r²SCAN on r²SCAN+rVV10 geometries run on amorphous SiO2 with 4.1 OH per nm², O atom (in C7H9O2Si; bonded to H and Si; accepting an H bond from O) of the adsorbed product of the step O-SiPh(OMe)2* + H2O → O-SiPh(OH)(OMe)* + MeOH (earlier: SiPh(OMe)3 binds at O-H and loses OMe as MeOH), coverage 0.69 per nm² (remark: one small patch, and a learned potential made the glass; the surface is metastable, as it has a lower form; the product may have lower forms) finished: initial-state Bader charge of O (no core hole) = -1.47 e, q_Bader(O) with the core hole (hole charge included) = -0.85 e, core-hole-induced increase in the adsorbate's Bader electron count (overestimates CT) = 0.09
transition-state theory on RPBE with PBEsol's prefactor run on single Rh adatom at an Zn-substituted A-type step of Rh(111), with every second edge atom replaced by Zn (remark: the same calculation in r2SCAN+rVV10 missed its lab check on barriers; the added element's arrangement is assumed) finished: Γ_edge per path for hops along the step foot at 25 °C = 0.95 s⁻¹, Γ_edge per path for hops along the step foot at 100 °C = 340 s⁻¹, Γ_edge per path for hops along the step foot at 250 °C = 280000 s⁻¹, Γ_edge per path for hops along the step foot at 400 °C = 1.2e+07 s⁻¹
ωB97M-V/C-PCM//B3LYP-D4 run on the aqueous cleavage of the Ge-F bond of Ge(OH)3-F by HCl, 3 further explicit waters, etchant at 1 mol/L, its parts already together, associative path (remark: this method missed its lab check) finished: effective activation Gibbs energy at 25 °C (maximum rise above the lowest preceding minimum, reactants included) = 29.1 kJ mol⁻¹, common logarithm of the transition-state theory (TST) rate per bond per second with 1 molar pre-associated etchant at 25 °C = 7.7
r²SCAN-D4/SMD//B3LYP-D4 with no outer waters run on the aqueous conversion of [Pt(C2H7NO)(H2O)2]²⁺ (square planar, singlet, ligand bound by 1 alcohol OH and 1 amine N, protonated at coordinated alcohol O) to [Pt(C2H7NO)(H2O)3]²⁺ (square planar, singlet, ligand bound by 1 amine N, protonated at alcohol O), balanced by liquid water; ligand, in any protonation state: ethanolamine (remark: not checked against measurements) finished: standard Gibbs energy change (ΔG°, 25 °C) = 3.6 kJ mol⁻¹
r²SCAN with a full core hole run on amorphous indium gallium zinc oxide with an atomic ratio of In:Ga:Zn = 1:2:1, O atom (neighbours Ga at 1.83 Å (which has 4 O), Zn at 1.95 Å (4 O), In at 2.21 Å (6 O), Zn at 2.26 Å (4 O); 2.95 Å from the defect) at an O vacancy (charge 0; the missing O was bonded to 1 In, 1 Ga and 1 Zn; nearest metals Ga at 1.6 Å, Zn at 1.8 Å, In at 2.0 Å, Zn at 3.4 Å and Ga at 3.5 Å), broadened by 1 eV, energy scale aligned to the experimental peak of ZnO (remark: not checked against measurements; a learned potential made the glass) finished: O K-edge XAS peak cross-section (1st of 4 peaks) = 0.90 Mb, peak absorption cross section at the oxygen K edge (2nd peak out of 4) = 0.79 Mb, O K-edge XAS peak height (absolute cross section, 3rd of 4 peaks) = 0.86 Mb, σ_abs at the 4th of 4 O K-edge maxima = 0.92 Mb
scalar-relativistic LDA run on an isolated pair of neutral Be and Bi atoms, lowest electronic state found, relative to the separate atoms (remark: not checked against measurements; lacks spin-orbit coupling, which matters here) finished: E_int at R = 0.8 Å = 126.9 eV, E_int at R = 0.9 Å = 80.35 eV, E_int at R = 1 Å = 52.13 eV, E_int at R = 1.1 Å = 34.41 eV, E_int at R = 1.2 Å = 22.91 eV, E_int at R = 1.3 Å = 15.23 eV
B3LYP-D4/C-PCM run on second transition state in the aqueous cleavage of the Si-Si bond of Si(OH)3-SiH3 (a cluster model of silicon) by water, 3 further explicit waters, in pure water, associative path; at this point: Si-Si breaks and H transfer finished: Si-Si bond distance (bond to the leaving group) = 3.122 Å, absolute value of the imaginary frequency = 132 cm-1
rev-vdW-DF2 run on dissociation of Co(cyclo[CCHCHCHCH])* into Co* and cyclo[CCHCHCHCH]* on the Si-terminated CoSi₂(111) surface (remark: this method missed its lab check; no saddle was found on the path) finished: top of the proposed energy profile, referenced to the adsorbed reactant = 1.01 eV
ωB97M-V//r²SCAN+rVV10 run on amorphous AlOF (a-AlOF), reaction Al(PMe3)* + PMe3(g) → Al(PMe3)2* at a top Al atom (originally bonded to 4 F and 2 O), reconstructed surface, 1.39 nm² cell (remark: not checked against measurements; a state may be metastable; one site of one small amorphous model) finished: reaction energy of ligand uptake = 0.24 eV
PBEsol run on Cu (Fm-3m), solute Mn on the (100) surface, unreconstructed, with the step along [011], on the vicinal (9 -1 1) surface with terraces 11.4 Å wide, one Mn per 7.6 Å of step, with Mn in place of a step-edge Cu atom (remark: converged only to about 0.04 eV) finished: change in work function (Φ − Φ_clean) = -0.10 eV
PBEsol ΔSCF on HSE06 geometries run on Al₂O₃ on (0001)-oriented GaN, O atom (bonded to 4 Al at 1.86 to 2.07 Å; 2.8 Å from the defect's centre; 3.8 Å into the amorphous Al2O3 from the interface at the N face (000-1) of GaN) at interstitial H (charge -1; 5.0 Å into the amorphous Al2O3 from the interface at the N face (000-1) of GaN) in a stack (remark: atoms' shifts narrowly missed their lab check; one small model of the interface; the glass has partly ordered) finished: O 1s CLS vs. mean BE inside defect-free a-Al₂O₃ = -0.79 eV, initial-state contribution to the O 1s core-level shift relative to the mean line position inside defect-free amorphous Al₂O₃ = -0.32 eV, O 1s CLS, screening part (ref. mean line inside defect-free a-Al₂O₃) = -0.47 eV
PBE0-D3(BJ)/SMD//B3LYP-D4 with no outer waters and a literature proton hydration energy run on acid dissociation [AlCl₂(H₂O)₄]⁺ ⇌ [AlCl₂(OH)(H₂O)₃] + H⁺ in water (remark: the same calculation in ωB97M-V/SMD missed its lab check; the method's mean absolute error on like measurements is 4.1 log units; a structure keeps a stray imaginary mode) finished: pKa value at 25 °C = 3.7